Calculated properties

With r²SCAN, we obtain for NaLa3CdO6 (#167) a net magnetic moment of 0.00 μB per atom.
With r²SCAN, we obtain for AcNiRu (#74) (remark: the magnetic order is undecided) a net magnetic moment of 0.05 μB per atom.
With r²SCAN, we obtain for CoZn2 (P-3m1) (remark: the magnetic order is undecided) a net magnetic moment of 0.53 μB per atom.
Calculations on CaBe3O4 (#40) with r²SCAN yield a net magnetic moment of 0.00 μB per atom.
With r²SCAN, we obtain for HfCuAu (P4/nmm) (remark: the magnetic order is undecided) a net magnetic moment of 0.07 μB per atom.
With r²SCAN, we obtain for SrPt5Si (#123) a net magnetic moment of 0.00 μB per atom.
Calculations on KGaTe2 (I4/mcm) with HSE06 yield a net magnetic moment of 0.00 μB per atom.
With r²SCAN, we obtain for CsBa2LaPt2Zn2C12 (#164) a net magnetic moment of 0.00 μB per atom.
Calculations on Ca7Ag16PdTe16 (C2/m) with HSEsol yield a net magnetic moment of 0.00 μB per atom.
Calculations on Cu16Zn8Sn8OTe7Se24 (Cm) with HSEsol yield a net magnetic moment of 0.00 μB per atom.
Calculations on CuBTe2 (#33) with HSE06+D3 yield a net magnetic moment of 0.00 μB per atom.
Calculations on Sr5Ga2Ge (#140) with r²SCAN (remark: the magnetic order is undecided) yield a net magnetic moment of 0.18 μB per atom.
With r²SCAN, we obtain for Sc6Nb3C8 (#1) a net magnetic moment of 0.05 μB per atom.
Calculations on Rb3ScAs2 (#72) with r²SCAN yield a net magnetic moment of 0.00 μB per atom.
With r²SCAN, we obtain for Sc3MgC2 (P63/mmc) a net magnetic moment of 0.00 μB per atom.
With r²SCAN+rVV10, we obtain for LiBeB5As (P21/c) a net magnetic moment of 0.00 μB per atom.
With r²SCAN, we obtain for GeW2O6 (P42/mnm) a net magnetic moment of 0.00 μB per atom.
Calculations on WRe3ON7H4 (#156) with r²SCAN+rVV10 yield a net magnetic moment of 0.00 μB per atom.
Calculations on Bi3RhNb11WO36 (P1) with r²SCAN (remark: the magnetic order is undecided) yield a net magnetic moment of 0.06 μB per atom.
With r²SCAN, we obtain for YScOSe2 (#62) a net magnetic moment of 0.00 μB per atom.
Calculations on Ba4Pb2CuTi4TaNb2O22 (P4/mmm) with r²SCAN yield a net magnetic moment of 0.00 μB per atom.
With r²SCANh, we obtain for Sr4MgSiTe2Se (#194) a net magnetic moment of 0.00 μB per atom.
With r²SCAN, we obtain for Cu2HgSiSeS3 (#8) a net magnetic moment of 0.00 μB per atom.
Calculations on LaZr3N5 (#12) with r²SCAN yield a net magnetic moment of 0.00 μB per atom.